- surface reaction MoO2Br2_ads → MoOBr2_ads + O_ads on Mo(321) with 10.8 × 10¹⁴ cm⁻² of preadsorbed O, A = 1.11 nm²: harmonic transition-state theory on optB88-vdW//rev-vdW-DF2 (remark: the same calculation in rev-vdW-DF2 missed its lab check on clean surfaces' barriers; the layer rearranges into a higher form than its reference, and a lower one may exist; the barrier may be too high, as the path starts above the reactants' lowest state; the saddle has no imaginary mode on a rigid slab; the surface itself rearranges; may be too fast, as any rise to the separated fragments isn't counted) decadic logarithm of the forward rate coefficient in s⁻¹ at 200 °C 0.3, decadic logarithm of the forward rate coefficient in s⁻¹ at 300 °C 2.4, decadic logarithm of the forward rate coefficient in s⁻¹ at 400 °C 3.9
- amorphous In-Ga oxide (In:Ga = 3:1), O atom (bonded to 4 In; 3.89 Å from the defect) at interstitial H (charge -1; as a hydroxyl; nearest metals Ga at 2.3 Å, In at 2.7 Å, In at 2.8 Å, In at 2.9 Å and In at 3.1 Å): r²SCAN (remark: not checked against measurements; a learned potential made the glass; metals trap two of the electrons, and in HSE06 such forms are almost never as stable as charge +1; includes a lasting rearrangement of the glass; without the cell's charged background, about 0.2 eV higher per unit of positive charge; with the core hole its sign may differ) initial-state O 1s core-level binding energy shift relative to the O average in the defect-free film 0.44 eV, initial-state oxygen 1s core-electron binding energy minus that of the same atom without the defect -0.03 eV
- amorphous Ga-Zn-O with Ga:Zn = 1:1, Zn atom (bonded to 5 O; 3.99 Å from the defect) at an O vacancy with one H 4.0 Å away (charge -1; as H on metal; the missing O was bonded to 2 Ga and 2 Zn; the metals nearest to the vacant site are Ga at 1.3 Å, Zn at 1.8 Å, Zn at 2.1 Å, Zn at 3.2 Å and Zn at 3.4 Å): r²SCAN (remark: not checked against measurements; a learned potential made the glass; metals trap two of the electrons; without the cell's charged background, about 0.2 eV higher per unit of positive charge; with the core hole its sign may differ) initial-state Zn 1s core-level binding energy shift relative to the Zn average in the defect-free film 0.20 eV, initial-state zinc 1s core-electron binding energy minus that of the same atom without the defect 0.06 eV
- silanol-terminated SiO2 (α-cristobalite, (101) face) with 4.9 single ≡Si–OH sites per nm², Sb atom (in C4H11N2Sb; bonded to 2 N, and to O of the surface) of the adsorbed product of the step O-Sb(NMe2)2* + H → O-Sb(NMe2)(NMeCH2)* + H2 (earlier: Sb(NMe2)3 binds at O-H and loses NMe2 as HNMe2), areal coverage of 0.61 per square nanometer: r2SCAN ΔSCF on r2SCAN+rVV10 geometries (remark: not checked against measurements; the product may have lower forms) initial-state part of the Sb 3d5/2 shift (relative to Sb bonded to 3 N in gaseous Sb(NMe2)3) 1.57 eV
- wurtzite AlN (P63mc), Ge on Al's site next to a vacancy of N, net spin 0 μB at charge -2 and 1 μB at charge -3: DD-r2SCAN offset ΔQ of the potential energy curve minima for charge states -2 and -3 2.70 amu^½ Å, maximum atomic displacement between charge states -2 and -3 0.34 Å
- Ru(acac)2(CO)2* → Ru(acac)(CO)2* + acac* on Ru(0001) with 4.4 C2H5 nm⁻² preadsorbed, 1.59 nm² cell, acac: acetylacetonate: rev-vdW-DF2 (remark: this method missed its lab check on clean surfaces' barriers; the layer rearranges into a higher form than its reference, and a lower one may exist; the search may have missed a lower arrangement of the layer; a lower path may have been missed; any barrier to entering the layer is left out) apparent activation barrier, referenced to the gas-phase reactant 0.08 eV
- cubic Mg3CdTe4 (P-43m, No. 215), C_Mg, ordered phase of the alloy: HSE d_min(C–Te), q = +2 2.25 Å, Δr(C) from the lattice site, q = +2 0.06 Å, d_min(C–Te), q = -1 2.15 Å, Δr(C) from the lattice site, q = -1 1.83 Å, d_min(C–Mg), q = -2 2.18 Å, Δr(C) from the lattice site, q = -2 2.13 Å
- gas-phase reaction Mo(CO)5 + C6H5OH → MoH(OC6H5)(CO)5, second reactant: a molecular model of a phenolic hydroxyl; surface modeled: an oxidised carbon mask, or a resist: r2SCAN-D4//ωB97X-D3(BJ) (remark: not checked against measurements; the path may end in a higher isomer of the product) ΔrH(298 K) 4.1 kJ/mol
- GaN(10-10) with all top-layer Ga and N atoms singly terminated by NH2 and H, respectively, etch step *Ga + *NH2 + HF(g) + HF(g) → *Ga-F + HF(g) + NH3(g) (HF turning NH2 into NH3, with a second HF as the proton's relay), in-plane cell area of 0.99 nm²: r2SCAN+rVV10 (remark: the saddle covers only a later part of the step; the saddle covers only part of the step) Ga-F distance at the transition state (a bond that the reaction forms) 1.95 Å, F-H distance at the transition state (a bond that the reaction forms) 0.97 Å, N-H distance at the transition state (a bond that the reaction forms) 1.02 Å, transition-state F-H bond length, shorter of the two bonds broken 1.44 Å, F-H distance at the TS (longer of the two bonds cleaved) 2.30 Å, nitrogen–gallium separation in the transition state for the bond that breaks 2.42 Å
- ZrO2(-111) (monoclinic, hydroxylated, bridging OH at 4.5 nm⁻²), N atom (bonded to H, C and Si; accepting an H bond from O) of intact adsorbed SiH2(NHtBu)2, areal coverage of 0.75 per square nanometer: r2SCAN on r2SCAN+rVV10 geometries (remark: a bond of the surface opens) Bader atomic charge q(N) in the electronic ground state -1.55 e, Bader charge on N in the core-hole state, including the charge of the hole -1.35 e, ΔN_Bader of the adsorbate (core-hole state minus ground state, overestimates charge transfer) 0.20
- reaction Si2H6* → 2 SiH3* on Si-terminated CoSi2(111) precovered with 6.3 CH2CHCH2 per nm², A = 1.12 nm²: optB88-vdW//rev-vdW-DF2 (remark: not checked against measurements; the surface itself rearranges; the layer rearranges into a higher form than its reference, and a lower one may exist; the search may have missed a lower arrangement of the layer) reaction energy for separately adsorbed reactants and products 0.76 eV
- bare (110) surface of RuAl, ordered monolayer of the sulfonic acid C6H6O3S (R-SO3H → RSO3* + ½ H2, R = phenyl), 2-molecule cell, 3.19 molecules/nm²: rev-vdW-DF2 (remark: this kind of calculation missed its lab check; r2SCAN+rVV10's magnetism here may be an artefact; a ring has leant over, and binds through its carbons) height of the monolayer's topmost atom above that of the uncoated surface, excluding hydrogen atoms 5.6 Å
- interstitial H near the interface of amorphous Al2O3 on SnO(001), 0.0 Å from interface 1 on the SnO side, binds 1 O when charged +1 and 1 Sn when charged -1: HSE06+D3(BJ) (remark: one site in one model) total spin moment in charge state +1 0.00 μ_B, length of the shortest bond formed by the H atom, with O, charge state +1 0.978 Å, IAO partial charge on H (charge state +1) 0.40 e
- amorphous In-Zn-O with In:Zn = 1:3, O atom (neighbours Zn at 1.99 Å (which has 5 O), Zn at 2.01 Å (4 O), Zn at 2.07 Å (4 O), In at 2.09 Å (6 O); 2.42 Å from the defect) at interstitial H (charge -1; as H on metal; nearest metals Zn at 1.6 Å, In at 1.9 Å, Zn at 2.7 Å, Zn at 3.0 Å and Zn at 3.1 Å): r²SCAN (remark: such values missed their lab check; a learned potential made the glass; usually not the lowest form at this charge) ¹⁷O quadrupole coupling constant (C_Q) 4.95 MHz, asymmetry parameter η of the electric field gradient tensor 0.48
- diffusion of subsurface N toward the Si-terminated NbSi2(10-12) surface, 1.0 N/nm², subsurface (≤ 2.15 Å deep) → surface, most stable site of each: BEEF-vdW on rescaled rev-vdW-DF2 geometries (remark: not checked against measurements) zero-point-exclusive overall barrier height 0.48 eV
- adsorption structure of W(CO)6 on bare, non-hydroxylated m-HfO2(001), non-dissociative adsorption, θ = 0.95 nm⁻²: r2SCAN+rVV10 (remark: not checked against measurements; the surface is metastable, as it has a lower form; a bond of the surface opens) adsorbate binding energy Eb (more negative = stronger binding) -2.34 eV